Computed values

Task: estimate the harmonic transition-state theory on rev-vdW-DF2 result for the reaction Mo(N(CH3)2)4* → Mo(CH3NCH2)(N(CH3)2)3* + H* on Mo(110) precovered with 5.7 CH3 per nm² (cell cross-section 1.75 nm^2) (remark: this method missed its lab check on clean surfaces' barriers; any barrier to entering the layer is left out; may be too fast, as any rise to the separated fragments isn't counted).
Answer: base-10 logarithm of the reaction probability per incident gas molecule at 300 °C, if not blocked by the layer -6.9

Q: What does harmonic transition-state theory on rev-vdW-DF2 give for O loss from adsorbed HCOOH to give CHOH* and O* on Ru(0001) after preadsorption of 1.9 C5H5 per nm² (cell cross-section 1.59 nm^2) (remark: this method missed its lab check on clean surfaces' barriers; any barrier to entering the layer is left out)?
A: The base-10 logarithm of the reaction probability per incident gas molecule at 300 °C, if not blocked by the layer is -4.2.

Task: estimate the harmonic transition-state theory on RPBE//rev-vdW-DF2 result for the elementary step RhCl(CO)2* → RhCl(CO)* + CO* on Rh(211) at an Cl precoverage of 5.6 nm⁻² (cell cross-section 1.07 nm^2) (remark: the layer rearranges into a higher form than its reference, and a lower one may exist; any barrier to entering the layer is left out; may be too fast, as any rise to the separated fragments isn't counted).
Answer: base-10 logarithm of the reaction probability per incident gas molecule at 300 °C, if not blocked by the layer -2.9

Task: estimate the harmonic transition-state theory on r2SCAN+rVV10//rev-vdW-DF2 result for the dissociation of adsorbed O2 into 2 O adatoms on Ir(111) at a Cp coverage of 1.2 nm⁻² (cell cross-section 1.61 nm^2) (remark: the same calculation in rev-vdW-DF2 missed its lab check on clean surfaces' barriers; any barrier to entering the layer is left out).
Answer: base-10 logarithm of the reaction probability per incident gas molecule at 300 °C, if not blocked by the layer 0.0